Task: estimate the transition-state theory on HSE06-D3(BJ)//r²SCAN+rVV10 result for the reaction OH* + OctSH → C8H17S* + H2O (OctSH = 1-octanethiol) on SiOCH model surface of methylated a-SiO₂ (2.8 Si-CH₃/nm², 1.4 OH/nm²) (lateral cell area 2.90 nm², under 10 Pa of gas) (remark: r2SCAN+rVV10 missed its lab check on sticking probabilities; one patch of a glass that a learned potential made; the slab may have a lower form).
Answer: activation energy of the reaction from the adsorbed state, from the local Arrhenius slope at 250 °C 1.54 eV, log10[k(250 °C)/s⁻¹] for the adsorbed precursor state reacting -3.7, common logarithm of the rate coefficient for the reverse process (per second) at 250 °C 5.2 and lg of the reactive collision probability at the surface at 250 °C -13.8

Q: What does a collision-limit estimate on ωB97M(2)//PBE0-D3(BJ) give for the gas-phase reaction WO2Br2 → WOBr2 + O (remark: not checked against measurements; a ground state's spin is unsure)?
A: The log10 k_∞ (s⁻¹), upper bound, 200 °C is -57.9, the log10 k_∞ (s⁻¹), upper bound, 300 °C is -44.6 and the log10 k_∞ (s⁻¹), upper bound, 400 °C is -35.3.